W3Mn–amorphous HfO2 interface by r2SCAN (remark: a learned potential made the glass) -> separated-electrode WF 4.24 eV, unrelaxed work of separation 2.98 J m-2
Sr3Ru–amorphous HfO2 interface by r2SCAN (remark: a learned potential made the glass) -> separated-electrode WF 2.62 eV
NiTi on amorphous Al2O3 by r2SCAN (remark: a learned potential made the glass) -> separated-electrode WF 3.59 eV, unrelaxed work of separation 2.91 J m-2
AuPd–amorphous HfO2 interface by r2SCAN (remark: a learned potential made the glass) -> separated-electrode WF 5.03 eV, unrelaxed work of separation 0.945 J m-2
Hf3Ca–amorphous HfO2 interface by r2SCAN (remark: a learned potential made the glass) -> separated-electrode WF 2.91 eV, unrelaxed work of separation 3.17 J m-2
BeGa–amorphous Al2O3 interface by r2SCAN (remark: a learned potential made the glass) -> separated-electrode WF 4.22 eV, unrelaxed work of separation 1.60 J m-2
Au–amorphous HfSiO4 interface by r2SCAN (remark: a learned potential made the glass) -> separated-electrode WF 5.12 eV, unrelaxed work of separation 0.215 J m-2
Zr3W on amorphous HfO2 by r2SCAN (remark: a learned potential made the glass) -> separated-electrode WF 3.39 eV, unrelaxed work of separation 3.61 J m-2
CrHf–amorphous HfO2 interface by r2SCAN (remark: a learned potential made the glass) -> separated-electrode WF 3.52 eV, unrelaxed work of separation 3.28 J m-2
BeTi on amorphous ZrO2 by r2SCAN (remark: a learned potential made the glass) -> separated-electrode WF 3.67 eV, unrelaxed work of separation 4.32 J m-2
Sn3Sc on amorphous Al2O3 by r2SCAN (remark: a learned potential made the glass) -> separated-electrode WF 3.47 eV, unrelaxed work of separation 1.29 J m-2
Ni3Pt on amorphous HfO2 by r2SCAN (remark: a learned potential made the glass) -> separated-electrode WF 4.52 eV, unrelaxed work of separation 1.91 J m-2
BeTa–amorphous Al2O3 interface by r2SCAN (remark: a learned potential made the glass) -> separated-electrode WF 4.04 eV, unrelaxed work of separation 2.78 J m-2
Tc–amorphous HfSiO4 interface by r2SCAN (remark: a learned potential made the glass) -> separated-electrode WF 4.17 eV, unrelaxed work of separation 1.62 J m-2
NbTc–amorphous Al2O3 interface by r2SCAN (remark: a learned potential made the glass) -> separated-electrode WF 3.91 eV, unrelaxed work of separation 2.71 J m-2
Ga3Zr–amorphous HfO2 interface by r2SCAN (remark: a learned potential made the glass) -> separated-electrode WF 4.06 eV, unrelaxed work of separation 1.11 J m-2
Hf3Ga–amorphous HfO2 interface by r2SCAN (remark: a learned potential made the glass) -> separated-electrode WF 3.56 eV, unrelaxed work of separation 3.64 J m-2
Lu–amorphous Al2O3 interface by r2SCAN (remark: a learned potential made the glass) -> separated-electrode WF 3.01 eV, unrelaxed work of separation 5.00 J m-2
Ni3Si on amorphous HfO2 by r2SCAN (remark: a learned potential made the glass) -> separated-electrode WF 4.43 eV, unrelaxed work of separation 1.71 J m-2
BaHf on amorphous Al2O3 by r2SCAN (remark: a learned potential made the glass) -> separated-electrode WF 2.29 eV, unrelaxed work of separation 2.03 J m-2
Co3Sr–amorphous ZrO2 interface by r2SCAN (remark: a learned potential made the glass) -> separated-electrode WF 2.69 eV, unrelaxed work of separation 2.73 J m-2
Bi3Au–amorphous Al2O3 interface by r2SCAN (remark: a learned potential made the glass) -> separated-electrode WF 4.11 eV, unrelaxed work of separation 0.215 J m-2
W3Al–amorphous HfO2 interface by r2SCAN (remark: a learned potential made the glass) -> separated-electrode WF 4.22 eV, unrelaxed work of separation 2.46 J m-2
AlZr–amorphous HfO2 interface by r2SCAN (remark: a learned potential made the glass) -> separated-electrode WF 3.67 eV, unrelaxed work of separation 2.40 J m-2